Simulation summary

formula, system, theory, remark, result
gaseous Se(OEt), name: ethoxoselenium, binary-encounter-Bethe (BEB) theory on G0W0 levels//ωB97X-D3(BJ), this method missed its lab check, peak electron-impact TICS 11.7 Å²
gaseous Zn(allyl)Cl, name: (allyl)chlorozinc, binary-encounter-Bethe (BEB) theory on Hartree-Fock orbitals with an ωB97M-V threshold, this method missed its lab check, peak electron-impact TICS 13.0 Å²
gaseous Te(NH2), name: amidotellurium, binary-encounter-Bethe (BEB) theory on Hartree-Fock orbitals with an ωB97M-V threshold, this method missed its lab check, peak electron-impact TICS 7.99 Å²
gaseous MnO3Cl, name: chlorotrioxomanganese, binary-encounter-Bethe (BEB) theory on G0W0 levels//ωB97X-D3(BJ), not checked against measurements, peak electron-impact TICS 10.6 Å²; electron impact energy at maximum σ_ion 93 eV